First-principles data

r2SCAN gives an O atom (bonded to 2 In, 1 Ga and 1 Zn; to 1 In, 1 Ga and 1 Zn without the defect; 2.60 Å from the defect) at an O vacancy holding two H (charge +2; as one H on metal and a hydroxyl; the missing O was bonded to 3 In and 1 Zn; nearest metals In at 2.0 Å, In at 2.3 Å, In at 2.4 Å, Zn at 2.4 Å and Zn at 3.0 Å) in InGaZnO4 (amorphous) (remark: such values missed their lab check; a learned potential made the glass; the sign means little, as η is near 1) a C_Q(¹⁷O) of -2.47 MHz and a quadrupole asymmetry parameter η of 0.95.